Calculations on Ni₂(SeO₃)F₂ in Pnma, No. 62 with r2SCAN+U shifted to the HSE06 gap yield an onset of direct absorption at 1 per μm of 5.33 eV, a computed onset above band gap of 0.33 eV, an onset of direct absorption at 10 per μm of 5.50 eV, a direct absorption at 589 nm of 0.00 per μm and an efficiency of an ideal solar cell 0.5 μm thick by direct absorption of 0.0 %.
Calculations on Y₄Ga₂O₉ in Pbcn, No. 60 with r2SCAN + SOC yield a valence spin splitting of 0.00 meV, a valence spin splitting coefficient α of 0.00 eV Å, a conduction spin splitting of 0.00 meV and a conduction spin splitting coefficient α of 0.00 eV Å.
Calculations on Li₅PtO₅ in C2/m, No. 12 with r²SCAN yield a sizes of spin moments (with spin-orbit coupling, Pt) of 0.16 μB, a sizes of spin moments (with spin-orbit coupling, O) of 0.04 μB and a net spin moment (with spin-orbit coupling) of 0.45 μB per formula unit.
With r2SCAN+rVV10, we obtain for Y₄BiTe₃ in Cmmm, No. 65 an energy of formation of -1.46 eV per atom.